Simulation summary

## the reactant complex of the gas-phase insertion TaBr5 + SiF2 → Ta(SiBrF2)Br4, singlet
ωB97X-D3(BJ) results
scissile Ta–Br bond distance: 2.62 angstrom
Mayer bond order of the Ta–Br bond broken in the reaction: 0.70
separation of the tantalum and silicon atoms between which the reaction forms a bond: 3.40 angstrom
Mayer bond order of the Ta–Si bond formed in the reaction: 0.03
separation of the silicon and bromine atoms between which the reaction forms a bond: 2.62 angstrom
Mayer bond order of the Si–Br bond formed in the reaction: 0.51

## clean Si(001) 2×1, reaction H2Se(g) → SeH* + H* (dissociative adsorption) at neighbouring atoms of two dimers in one row (bare Si and bare Si), surface supercell of 2.36 nm²
HSE06-D3(BJ)//r2SCAN+rVV10 results
remark: not checked against measurements; a state with two lone dangling bonds may have a lower, spin-polarized form
energy change on going from the separated reactants to the product: -2.61 eV

## amorphous 5:1:3 indium-gallium-zinc oxide, O atom (bonded to 1 In, 1 Ga and 1 Zn; to 2 In, 1 Ga and 1 Zn without the defect; 1.54 Å from the defect) at interstitial H (charge -1; as a hydroxyl; nearest metals Ga at 2.4 Å, Ga at 2.6 Å, Zn at 2.6 Å, In at 2.7 Å and In at 2.8 Å)
r²SCAN results
remark: such values missed their lab check; a learned potential made the glass; it may ionize in a larger cell; metals trap two of the electrons, and in HSE06 such forms are almost never as stable as charge +1; includes a lasting rearrangement of the glass
nuclear quadrupole coupling constant C_Q of ¹⁷O: -2.92 MHz
asymmetry parameter η of the electric field gradient tensor: 0.60

## bare AlN (10-10) substrate, Cl atom (in AlCl2; bonded to Al) of reacted AlCl3 (split into AlCl2 (on Al and N) and Cl (on Al)), surface coverage 1.08 nm⁻²
r2SCAN ΔSCF on r2SCAN+rVV10 geometries results
remark: not checked against measurements; other products may be lower
Cl 2p3/2 BE shift (reference: Cl attached to Al in AlCl3 vapor): -1.66 eV
Cl 2p3/2 CLS in the initial-state approximation, relative to Cl bonded to Al in isolated AlCl3 molecules: -0.09 eV
final-state effect on the Cl 2p3/2 core-electron binding energy shift from Cl bonded to Al in gaseous AlCl3: -1.57 eV

## amorphous InGaZnO4 (cooled at 270 K/ps), O atom (bonded to 1 In, 1 Ga and 2 Zn; 3.83 Å from the defect) at an O vacancy (charge +2; the missing O was bonded to 1 In and 2 Zn; nearest metals Zn at 1.9 Å, Zn at 2.3 Å, In at 2.4 Å, Zn at 3.3 Å and In at 3.3 Å)
LAK on r2SCAN geometries results
remark: such values missed their lab check; a learned potential made the glass; the sign means little, as η is near 1
nuclear quadrupole coupling constant C_Q of ¹⁷O: -2.07 MHz

## Pt(111) with a 1,5-cyclooctadiene adlayer, 1.69 nm² cell, cod: 1,5-cyclooctadiene
rev-vdW-DF2 results
eΦ at an adsorbate coverage of 3.0 per nm²: 4.54 eV
mean Bader charge per adsorbate at 3.0 per nm²: 0.01 e

## gaseous VI2, name: vanadium diiodide
B2GP-PLYP-D3(BJ)//ωB97X-D3(BJ) results
remark: not checked against measurements; probably a little low, as the bonds to iodine come out too short
vertical first electron affinity: 1.87 eV

## aqueous cleavage of the Si-Si bond of SiH-Si under the dimer of a nine-atom cage cut from Si(100) and capped with H (a cluster model of silicon) by F⁻, reactants plus 3 explicit H2O, etchant conc. 1 M, direct non-adduct route
PBE0-D3(BJ)/SMD//B3LYP-D4 results
remark: this method missed its lab check; the change with temperature is unreliable
log10 of the reaction rate per bond in 1/s from the Eyring equation at 80 °C with 1 M etchant: -6.8

## wurtzite GaN containing 33.3 at.% lanthanum relative to total cations, (0001) film, -2% biaxial strain, one Ga32La16N48 SQS
LDA results
remark: not checked against measurements; functionals disagree widely
thickness coupling coefficient kt²: 0.3 %

## O-vacancy defect with 2 added H near the interface of amorphous SiO2 on amorphous InGaZnO4, model 2, within non-crystalline SiO2, 5.7 Å from interface no. 2
HSE results
remark: one site in one model; the passivant doesn't stay bonded at the defect; includes a wider rearrangement of the stack; an unsure charge correction; not checked against measurements
E_bind(2 H) referenced to free atoms, positive for binding, at EF = EV of a-InGaZnO4: 10.26 eV
total binding energy with respect to 2 isolated H atoms (positive = stable), Fermi level at the middle of the a-InGaZnO4 band gap: 7.64 eV

## amorphous 1:3:6 indium-gallium-zinc oxide, O atom (bonded to 1 Ga and 3 Zn at 1.86 to 2.03 Å), defect-free, melt-quenched sample 2
r²SCAN results
remark: such values missed their lab check; a learned potential made the glass
nuclear quadrupole coupling constant C_Q of ¹⁷O: -1.66 MHz
asymmetry parameter η of the electric field gradient tensor: 0.78

## t-Hf0.5Zr0.5O2 (110) slab in vacuum (P42/nmc, 6 cation layers), indexed with a = 3.6 Å, b = 3.6 Å, c = 5.2 Å, alternating Hf/Zr layers, coverage of 2 HCl per 26 Å² surface cell on each side
r2SCAN+rVV10 results
remark: not checked against measurements; it may have no barrier to the lower form; only metastable
average Bader charge per cation in cation layer 1 from each surface, both sides averaged: 2.63 e
average Bader charge per cation in cation layer 2 from each surface, both sides averaged: 2.68 e
average Bader charge per cation in cation layer 3 from each surface, both sides averaged: 2.68 e

## monoclinic HfO2, C in an interstitial position, lowest-energy configuration for each charge state
DD-r2SCAN results
remark: not checked against measurements
(2+/4+) CTL above the VBM: 2.68 eV
pressure coefficient of ε(+4/+2) − EV: 17 meV/GPa
pressure coefficient of the energy separation from the (+4/+2) level up to the CBM: -9 meV/GPa

## flat, adsorbate-free fcc Cu(311) surface, 1×1 surface unit cell
LAK + Boltzmann transport results
remark: the same calculation in r2SCAN missed its lab check
diffuse scattering fraction 1 - p (0 for specular scattering): 0.492
Δρ·d per surface, thick-film limit, averaged over current directions: 5.98 μΩ cm nm
(ρ_film − ρ0)·t/2 for a thick film with two identical surfaces, j ∥ [01-1]: 4.96 μΩ cm nm
(ρ_film − ρ0)·t/2 for a thick film with two identical surfaces, j ∥ [2-3-3]: 7.00 μΩ cm nm
diffuse scattering fraction 1 - p before relaxation (0 for specular scattering): 0.515
excess resistivity × film thickness per surface, thick-film limit, assuming completely diffuse surface scattering: 12.15 μΩ cm nm

## wurtzite Ga0.75Sc0.25N containing 8.33 at.% lutetium relative to total cations, zero stress, single Ga32Sc12Lu4N48 SQS, homogeneous polarization switching via the nonpolar h-BN-like phase
r²SCAN results
remark: the same calculation in r2SCAN+rVV10 missed its lab check; real films switch at far lower fields
forward intrinsic coercive field (maximum-slope estimate from the switching path): 21.5 MV/cm
backward-switching intrinsic Ec, from the steepest gradient of the energy–polarization path: 20.9 MV/cm

## NH3-assisted Si-Ge hydrolysis step in aqueous etching of SiGe (modeled by the Si(GeH3)(OH)2-GeH3 cluster), with 3 extra explicit water molecules and 1 M etchant, via an associative route
ωB97M-V/C-PCM//B3LYP-D4 results
remark: this method missed its lab check; in ωB97M-V/SMD it lies below a neighboring minimum, so is no barrier from that side
free energy of the Si–O bond-forming transition state TS1 relative to the isolated reactants at 25 °C: 59.2 kJ mol⁻¹
G(TS2) − G(separated reactants) for Si–Ge bond breaking with H transfer at 25 °C: 47.6 kJ mol⁻¹

## ZnO (P63mc) at a doping level of 1.2×10²¹ cm⁻³ (2.78% substitution of Zn by La), regularly spaced neutral dopants, constrained to the pristine r2SCAN cell, no SO coupling
r²SCAN results
remark: not checked against measurements
free electrons per dopant: 1

## interstitial H in non-crystalline In-Ga oxide of metal ratio In:Ga = 1:5, number of atoms: 180, sample index: 5
DD-PBE0 + transition-state theory with r2SCAN prefactors results
remark: a learned potential made the glass; the activation energy is too high, to judge by measurements
log D (base 10, D in cm²/s) for the +1 charge state at 100 °C: -18.4
log D (base 10, D in cm²/s) for the +1 charge state at 200 °C: -14.7
log D (base 10, D in cm²/s) for the +1 charge state at 300 °C: -12.3
log D (base 10, D in cm²/s) for the +1 charge state at 400 °C: -10.7

## elementary step RhCl(PF3)* + * → Rh(PF3)* + Cl* on Rh(211)
harmonic transition-state theory on r2SCAN+rVV10//rev-vdW-DF2 results
remark: the same calculation in rev-vdW-DF2 missed its lab check on barriers; the slab's lower magnetic state isn't used
lg(k_fwd/s⁻¹) at 200 °C: 12.4
lg(k_fwd/s⁻¹) at 300 °C: 12.4
lg(k_fwd/s⁻¹) at 400 °C: 12.4
log10 of the reverse reaction rate per site in s⁻¹ at unit coverages and 300 °C: 10.9

## Ge(100)-(2×1), with one OH and one H on each dimer, and every OH on the same side of the row, band of the Si-O stretch of O bonded to Ge and Si (mixed with the Ge-O stretch of O bonded to Ge and Si; one mode per cell) at the reacting site after the step O-H* + SiMe3(NMe2) → O-SiMe3* + HNMe2, 1.3 nm² cell
r2SCAN+rVV10 results
remark: not checked against measurements; this method's intensities are noisy on Si and Ge, and weak ones by twofold or more; the product may have lower forms
surface-normal component of the infrared intensity per cell: 160 km/mol

## gas-phase dissociative ionization e⁻ + BCl(NEt2) → BCl + NEt2⁺ (rearranged) + 2 e⁻
PBE0-D3(BJ)//ωB97X-D3(BJ) results
remark: not checked against measurements
0 K thermochemical threshold energy: 9.01 eV

## cubic Ir in Fm-3m, self-supporting film (orientation (100), thickness 3.08 nm), 16 atomic layers thick, [011] transport at 300 K, states projected onto atom-centered spheres
r²SCAN results
G_layer/G_total (ballistic, layer 1 from the top): 7.6 %
G_layer/G_total (ballistic, layer 2 from the top): 6.3 %
G_layer/G_total (ballistic, layer 3 from the top): 5.7 %
G_layer/G_total (ballistic, layer 4 from the top): 6.0 %
G_layer/G_total (ballistic, layer 5 from the top): 5.9 %
G_layer/G_total (ballistic, layer 6 from the top): 6.1 %

## Sr:HfO2 in the antipolar Pbca phase, 3.12 cation% Sr, with compensating V_O on 1.56% of O sites, epitaxial constraint: polar phase (001), biaxial strain +1%, orientation of lowest energy for this phase, 1 SQS, Hf31SrO63
GGA-PBEsol results
remark: not checked against measurements
smallest pseudocubic lattice constant: 4.973 angstrom
intermediate edge length of the pseudocubic cell: 5.073 angstrom
maximum pseudocubic lattice parameter: 5.292 angstrom

## oxygen vacancy in amorphous In–Zn–O (In:Zn = 2:1)
HISS results
remark: a learned potential made the glass; not checked against measurements
standard deviation across sites of the minimum activation energy for a single vacancy jump, in the +2 charge state: 0.36 eV

## β-Si3N4 in P63/m, Si-site Hg, total spin moment of 1 μB in the -1 charge state and 0 μB in the -2 charge state
r²SCAN results
remark: from an extrapolated curve; such barriers missed their lab check, and real ones can be far lower
classical hole-capture energy barrier from the crossing of the configuration-coordinate curves, initial charge -2: 0.31 eV

## Mo substituting for one Ni atom at a depth of 0.7 Å in Si-terminated NiSi2(111)
BEEF-vdW on rescaled rev-vdW-DF2 geometries results
remark: the same calculation in rev-vdW-DF2 missed its lab check on pure metals
Mo-on-Ni substitutional formation energy E_form with chemical potentials from the elemental solids (Ni ferromagnetic): 1.46 eV
energy of segregation from the corresponding site 3.8 Å deep to this site (negative if favorable): -0.32 eV

## Pbcn GeO2 (001) slab model (α-PbO2 prototype, 4 cation layers, no substrate), indices in the a, b, c = 4.3, 5.3, 4.8 Å setting, adsorbate-free
PBEsol on r2SCAN+rVV10 geometries results
remark: not checked against measurements
parent-crystal energy referenced to the bulk P42/mnm rutile phase: 98.0 meV per cation

## Ru(0001), with a quarter layer of O in hcp hollows (2×2), surface O atom (bonded to 3 Ru, and to Hf of the adsorbate; 0.1 Å above the adsorbate-free surface's top heavy atom) beside intact adsorbed Hf(NMe2)4, coverage 0.99 per nm²
r2SCAN ΔSCF on r2SCAN+rVV10 geometries results
remark: its lab check passed, but had no case like this
O 1s core-electron binding energy (CEBE) from EF on a scale anchored to one measured line: 530.45 eV

## EtSH adsorbed on α-quartz SiO2(0001) with 9.7 geminal silanols per nm², 0.70 intact molecules per nm²
r2SCAN+rVV10 results
shortest H···S hydrogen-bond distance (surface O-H donor): 2.17 angstrom

## hydrogenated amorphous carbon (a-C:H, 36 at.% H, C96H54 cell), one Kr atom, bottleneck of one simulation box, all-C ring of size 17, nearest atom of the unperturbed glass 1.51 Å from the center, minimum guest–host separation r(Kr···H) = 2.21 Å
r2SCAN+rVV10 results
remark: not checked against measurements; the glass is a bond-switching model
Ea for permeation (highest transition state on the easiest route through the glass vs. the free gas): 3.17 eV
energy barrier for diffusion along the easiest path through the glass (highest point minus lowest-energy site): 3.06 eV
ZPE correction to the permeation barrier: 0.02 eV

## the 180° domain wall on (010) in polar orthorhombic (Pca21) Hf0.964Y0.018Nb0.018O2, with the tetragonal pattern reversed and the polar layers in register, which is locally Pbca, one random arrangement of 168 sites
PBEsol on r2SCAN+rVV10 geometries results
remark: not checked against measurements; its three steps pass no Y
mean barrier for the wall to move one step, held flat (with oxygen crossing the cation plane): 271 mJ/m²

## P at the coincidence interface of Mo(110) with TiN(001), one solute atom per 0.84 nm², matched at 12:10 surface cells, rotated by 26.2°, TiN strained by -1.9% and -4.1%
r²SCAN results
remark: not checked against measurements; an idealized interface, with no sites tried inside the TiN; the fracture surfaces are metastable
ΔE_seg (free surface) for a solute moving from a bulk Mo substitutional site onto the Mo fracture surface, negative if bound: -3.77 eV